DFT results

CCCO/Ru(101̄5)
functional: r2SCAN+rVV10//rev-vdW-DF2
remark: the same calculation in rev-vdW-DF2 missed its lab check
formation energy taking CH₄(g), H₂O(g) and H₂(g) as reference states: 3.98 eV

bulk SiGe (F-43m) in which 0.926% of the germanium sites are occupied by indium (impurity density 2.2×10²⁰ cm⁻³), atomically ordered alloy, neutral dopants on a regular lattice, r2SCAN cell of the dopant-free crystal, SOC off
functional: r2SCAN
remark: not checked against measurements
EV − EF: 0.127 eV
CBM position above EF: 0.855 eV

polar orthorhombic (Pca21) Hf0.5Zr0.5O2 with La on 6.25% of the cation sites and compensating vacancies on 1.56% of the O sites, clamped to the polar phase's (111) plane at 0% biaxial strain, in its own lowest orientation, one quasi-random Hf15Zr15La2O63 cell
functional: HSE06 on r2SCAN+rVV10 geometries
remark: not checked against measurements
E_HOMO − E_HOMO(polar Pca2_1 film), anion-aligned: 0.00 eV
CBO with respect to the polar Pca21 film, aligned at the anions: 0.00 eV

gas-phase dissociative ionization e⁻ + ZrCl3(OMe) → ZrCl2(OMe) + Cl⁺ + 2 e⁻
functional: PBE0-D3(BJ)//ωB97X-D3(BJ)
remark: not checked against measurements
thermochemical reaction threshold ΔE(0 K): 17.93 eV

bare Si(100), with buckled dimers (p(2×2)), band of the rock of CH3 bonded to Si (the highest in wavenumber of 3 such; 3 modes per cell) at the reacting site after the step SiMe3(NMe2) → SiMe3* + NMe2*, 1.2 nm² cell
functional: PBEsol
remark: not checked against measurements; the product may have lower forms; rough, from few k-points
in-plane infrared intensity Ix + Iy per cell: 480 km/mol

amorphous In-Ga-Zn oxide (In:Ga:Zn = 3:1:2), In atom (bonded to 5 O; to 4 O without the defect; 3.39 Å from the defect) at an O vacancy (charge +2; the missing O was bonded to 1 In, 1 Ga and 2 Zn; nearest metals Zn at 2.6 Å, Zn at 2.9 Å, Ga at 3.1 Å, In at 3.1 Å and In at 3.4 Å)
functional: r2SCAN
remark: such values missed their lab check, which had only other elements; a learned potential made the glass; includes a lasting rearrangement of the glass
¹¹⁵In quadrupolar coupling constant C_Q: 279 MHz
asymmetry ηQ of the quadrupole coupling tensor: 0.56

the gas-phase reaction Al(CH3)F2 → AlF2 + CH3
functional: PBE0-D3(BJ)
remark: not checked against measurements
reaction enthalpy ΔrH at T = 298 K: 343.7 kJ/mol
entropy of reaction at 298 K and 1 bar: 145 J/(mol K)

clean GaN(101̄0) surface, reaction NH3(g) → NH2* + H* (dissociative adsorption; NH2 goes to the Al atom and H to the N atom) at two bonded surface atoms (bare Al and bare N), in-plane supercell area 1.32 nm²
functional: ωB97M-V//r2SCAN+rVV10
remark: r2SCAN+rVV10 missed its lab check on barriers
activation energy from the adsorbed state: 0.90 eV
energy of the transition state above the separated reactants: -1.05 eV

Al(Me-amd)(C₂H₅)₂ surface species on Al/Ir-terminated IrAl(110), Me-amd: N,N'-dimethylacetamidinate
functional: rev-vdW-DF2
remark: this method missed its lab check on binding energies
ΔG of adsorption at 200 °C and a pressure of 10 Pa, harmonic adsorbate model: -0.34 eV
ΔG of adsorption at 300 °C and a pressure of 10 Pa, harmonic adsorbate model: 0.03 eV
ΔG of adsorption at 400 °C and a pressure of 10 Pa, harmonic adsorbate model: 0.39 eV

Ir(CH₂CHCH₂)(CO)₃/Ir(211)
functional: detailed balance with unit sticking on RPBE//rev-vdW-DF2
remark: the same calculation in rev-vdW-DF2 missed its lab check on binding energies; some starts fell apart, so it may be short-lived
lg(k_des/s⁻¹) at T = 200 °C: 1.7
lg(k_des/s⁻¹) at T = 300 °C: 4.9
lg(k_des/s⁻¹) at T = 400 °C: 7.1

a-InZnO (In:Zn = 1:3), O atom (neighbours Zn at 1.98 Å (which has 3 O), Zn at 2.06 Å (4 O), In at 2.16 Å (5 O), Zn at 2.21 Å (4 O); 1.69 Å from the defect) at an O vacancy (charge +1; the missing O was bonded to 1 In and 3 Zn; nearest metals Zn at 1.6 Å, In at 2.1 Å, Zn at 2.1 Å, Zn at 2.5 Å and Zn at 3.1 Å)
functional: LAK on r2SCAN geometries
remark: not checked against measurements; a learned potential made the glass; it may ionize in a larger cell; this form is never the stable one in HSE06
A_iso(¹⁷O): -69.1 MHz
oxygen-17 principal hyperfine parameter A of smallest magnitude: -60.0 MHz
intermediate-magnitude ¹⁷O A-tensor principal component: -60.1 MHz
¹⁷O hyperfine principal value (largest in magnitude): -87.1 MHz

Si dangling bond (three C back bonds) near the interface of SiO₂ with the polar faces of 4H-SiC, 0.8 Å into the 4H-SiC from interface 1, the Si face, (0001), of 4H-SiC against SiO2, total charge 0, reaction: Si-Cl + H2O → Si-OH + HCl
functional: HSE06
remark: one path at one site in one model; an end point may not be fully relaxed; not checked against measurements
IS energy vs. isolated neutral passivated site + H₂O(g): 0.18 eV
ΔETS relative to a lone neutral passivated DB and H₂O gas: 1.87 eV
final-state energy EFS measured from the neutral passivated site and gas-phase H₂O at infinite separation: -0.05 eV

H₂PO₄⁻-mediated Si–O bond scission in the SiO₂ model cluster Si(OSiH₃)F₂-OSiH₃ in water, 3 extra explicit H2O, [etchant] = 1 M, associative alternative to the lowest pathway found
functional: ωB97M-V/SMD//B3LYP-D4
remark: this method missed its lab check
Δ‡G at 25 °C (greatest increase from the reactants or any preceding local minimum): 42.9 kJ/mol

gaseous 2,2,6,6-tetramethyl-3,5-heptanedione (enol) (Hthd), C atom (bonded to 3 H and C; C-C 1.54 Å; the lower in binding energy of 2 such; one of 3 alike), molecule in isolation
functional: PBEsol ΔSCF on r2SCAN+rVV10 geometries
C 1s XPS binding energy on the vacuum scale with single-line experimental calibration: 290.39 eV
shift in C 1s core ionisation energy relative to carbon attached to 4 H in CH₄ gas: -0.45 eV

aqueous cleavage of the Si-Si bond of Si(BH3⁻)(SiH3)(OH)-SiH3 (a cluster model of silicon with boron) by HF2⁻, 3 additional explicit water molecules, 1 M etchant, direct pathway without adduct formation
functional: ωB97M-V/SMD//B3LYP-D4
remark: this method missed its lab check; the change with temperature is unreliable; continuum solvation is poor at so high a charge
Δ‡G at 80 °C (greatest increase from the reactants or any preceding local minimum): 93.6 kJ/mol
per-bond log10 TST rate (rate in s⁻¹) for 1 M etchant at T = 80 °C: -1.0

α-quartz SiO2(0001) with 9.7 geminal silanols per nm², N atom (in C12H33HfN4; bonded to 2 C and Hf; one of 3 alike) of reacted Hf(NEtMe)4 (turned into C12H33HfN4 (with H from the slab, on O)), coverage 0.70 per nm²
functional: PBEsol ΔSCF on r2SCAN+rVV10 geometries
remark: not checked against measurements; other products may be lower
N 1s binding energy shift vs. N bound to 2 C and Hf in gaseous TEMAH: -0.14 eV

CH2CO adsorbed on Rh(211)
functional: rev-vdW-DF2
remark: this method missed its lab check
adsorption energy E_ads (negative = bound): -2.10 eV
formation energy taking CH₄(g), H₂O(g) and H₂(g) as reference states: 1.76 eV

bare Cu(111), RuO4 adsorbed on a full inhibitor layer of 1-hexyne (bound by BuCCH → C6H9* + ½ H2; 6.1 per nm²), 1.48 nm² cell, gas at 10 Pa
functional: transition-state theory on r2SCAN+rVV10
remark: not checked against measurements; each molecule is taken to wait as the bound ion; it binds more strongly between the inhibitors; the adsorbed precursor is ionized, so this holds only at about one per cell; with estimated vibrations
log₁₀ of the equilibrium fractional surface coverage of the undissociated molecule at 250 °C, reactions excluded: -1.7

Mo in Im3̄m, no. 229, interstitial N paired with Al substituting for Mo, cell with 108 lattice sites, defect–defect distance 2.37 Å, 2 bridging host atoms, N 5-fold coordinated to Mo
functional: r2SCAN
remark: not checked against measurements; the interaction reaches far, so further shells and periodic images may matter
E_bind (> 0 attractive, < 0 repulsive): -0.113 eV

InGaZnO₄ in the amorphous phase, Ga atom (bonded to 4 O; 2.36 Å from the defect) at an O vacancy (charge +2; the missing O was bonded to 3 In and 1 Ga; nearest metals In at 2.2 Å, Ga at 2.4 Å, In at 2.4 Å, In at 2.6 Å and Ga at 3.4 Å)
functional: r2SCAN
remark: such values missed their lab check; a learned potential made the glass
⁷¹Ga NMR quadrupolar coupling parameter C_Q: -21.6 MHz
asymmetry ηQ of the quadrupole coupling tensor: 0.82

amorphous HfO₂ surface bearing 6.7 OH groups per nm², PCl3 adsorbed, at a gas pressure of 10 Pa, in a 1.19 nm² simulation cell
functional: transition-state theory on HSE06-D3(BJ)//r2SCAN+rVV10
remark: not checked against measurements; one patch of a glass that a learned potential made
log₁₀ of the equilibrium fractional surface coverage of the undissociated molecule at 250 °C, reactions excluded: -3.8

Si₂₇C₁₈O₄₅H₅₄ model of porous organosilicate glass (SiCOH) with two methyls for every three silicon atoms, reaction Si-CH3 + HF → Si-F + CH4 of one molecule with one Si-CH3 bond, attack at the Si of one SiO3C1 unit, 1.84 Å bond taken as typical, leaving C attached to 3 H and 1 Si at 111°, 111° and 111° to this bond
functional: r2SCAN+rVV10
remark: the glass is a bond-switching model
zero-point correction ΔE_ZPE for the intact molecule adjacent to the bond before reaction (vs. isolated molecule and pristine glass): 0.09 eV
ZPE correction to the barrier measured from the separated reactants (free gas and empty glass): -0.01 eV
ZPVE correction to the reaction energy (free molecule and guest-free glass as reactants, by-product released to the gas phase): 0.05 eV

Cu_W in free-standing monolayer 2H-WS₂
functional: rev-vdW-DF2
remark: such values missed their lab check
transition level ε(+/0) measured from the VBM: 0.17 eV
transition level ε(+/0) measured down from the CBM: 1.69 eV
position of the +1/0 defect transition level relative to E_vac: -5.76 eV
transition level ε(0/−) measured from the VBM: 1.33 eV
transition level ε(0/−) measured down from the CBM: 0.54 eV
position of the 0/-1 defect transition level relative to E_vac: -4.60 eV

a free-standing (-101) film of 8 cation layers cut from monoclinic (P21/c) ZrO2, in-plane lattice relaxed, with areas as cut, bare
functional: r2SCAN+rVV10
remark: not checked against measurements
magnitude of the lateral cation–anion polar displacement at the film's mid-thickness: 0.036 Å
out-of-plane cation–anion polar displacement magnitude δ⊥ at the film center: 0.000 Å